Calculated properties

- amorphous In-Ga-Zn oxide (In:Ga:Zn = 2:2:1), Zn atom (bonded to 4 O at 1.92 to 2.02 Å), defect-free, quenched sample 8: r2SCAN with semicore states (remark: such values missed their lab check; a learned potential made the glass) nuclear quadrupole coupling constant C_Q of ⁶⁷Zn 16.3 MHz
- amorphous indium gallium zinc oxide with an atomic ratio of In:Ga:Zn = 1:3:6, Zn atom (neighbours O at 1.92, 1.95 and 2.02 Å; H at 1.65 Å; nearest metal Zn at 2.99 Å; 1.65 Å from the defect) at an O vacancy holding one H (charge -1; as H on metal; the missing O was bonded to 1 In, 2 Ga and 1 Zn; nearest metals Ga at 1.7 Å, Ga at 1.7 Å, Zn at 1.9 Å, In at 2.6 Å and Ga at 3.2 Å): LAK on r2SCAN geometries (remark: such values missed their lab check; a learned potential made the glass; metals trap two of the electrons, and in HSE06 such forms are almost never as stable as charge +1; the sign means little, as η is near 1) nuclear quadrupole coupling constant C_Q of ⁶⁷Zn 14.2 MHz, asymmetry parameter η of the electric field gradient tensor 0.91
- amorphous In-Zn-O with In:Zn = 1:5, Zn atom (bonded to 4 O; 3.79 Å from the defect) at an O vacancy holding one H (charge +1; as H on metal; the missing O was bonded to 1 In and 4 Zn; nearest metals Zn at 1.8 Å, Zn at 2.2 Å, In at 2.2 Å, Zn at 2.6 Å and Zn at 2.7 Å): r²SCAN (remark: such values missed their lab check; a learned potential made the glass; the sign means little, as η is near 1) nuclear quadrupole coupling constant C_Q of ⁶⁷Zn -18.4 MHz, asymmetry parameter η of the electric field gradient tensor 0.95
- amorphous Ga-Zn oxide (Ga:Zn = 1:1), Zn atom (bonded to 4 O at 1.94 to 2.21 Å), defect-free, quenched sample 1: LAK on r2SCAN geometries (remark: such values missed their lab check; a learned potential made the glass) nuclear quadrupole coupling constant C_Q of ⁶⁷Zn 29.7 MHz